First-principles data

Formula & Symmetry & Functional & Result \\
\hline
CuAgCdSiS2Te2 & C2 & DFT (PBEsol) & Voigt–Reuss–Hill shear modulus 19.09 GPa; isotropic Young's modulus in the Voigt–Reuss–Hill (VRH) scheme 51.69 GPa; highest zone-center phonon frequency of the computed cell 436.4 cm-1; formation energy referenced to the Fmm2 phases of Cu$_2$CdSiS$_2$Te$_2$ and Ag$_2$CdSiS$_2$Te$_2$ -1.803 meV/atom; Hill-averaged Poisson ratio 0.354; longitudinal sound velocity v$_l$ (polycrystalline) 3.945 km/s \\
Ca2PdPtGe6 & Amm2 & PET-OMat-S (machine-learned potential) & Voigt–Reuss–Hill shear modulus 17.32 GPa; isotropic Young's modulus in the Voigt–Reuss–Hill (VRH) scheme 48.23 GPa; highest zone-center phonon frequency of the computed cell 241.8 cm-1; Hill-averaged Poisson ratio 0.393; longitudinal sound velocity v$_l$ (polycrystalline) 3.839 km/s; transverse acoustic velocity v$_T$ in polycrystalline form 1.615 km/s \\
Ca$_2$MgPAs & Cmc2$_1$ & PET-OMat-S (machine-learned potential) & Voigt–Reuss–Hill shear modulus 29.33 GPa; isotropic Young's modulus in the Voigt–Reuss–Hill (VRH) scheme 72.62 GPa; Hill-averaged Poisson ratio 0.238; longitudinal sound velocity v$_l$ (polycrystalline) 5.502 km/s; transverse acoustic velocity v$_T$ in polycrystalline form 3.227 km/s; Debye temperature (elastic) 365.2 K \\
ordered In$_{0.2}$Ga$_{0.8}$N & Imm2 & DFT (PBEsol) & Voigt–Reuss–Hill shear modulus 91.44 GPa; isotropic Young's modulus in the Voigt–Reuss–Hill (VRH) scheme 233.6 GPa; Hill-averaged Poisson ratio 0.277; Vickers hardness (empirical model) 13.81 GPa; longitudinal sound velocity v$_l$ (polycrystalline) 6.831 km/s \\